DFT results

We ran r²SCAN+rVV10 on a Pca2_1 HfO2 (101) slab in vacuum (4 cation layers) (polar axis c, with 3 H2O taken up on each face and 1 × (H⁺ taken off on the positive face and H⁺ added on the negative face) per 36 Å² cell) (remark: not checked against measurements) and found that its tensile (+) or compressive (−) surface stress along the cell's 5.01 Å axis is -0.35 N/m, its surface stress ⊥ 5.01 Å cell edge (+ tensile, − compressive) is -0.02 N/m and its surface shear stress magnitude along the 5.01 Å cell vector is 0.67 N/m.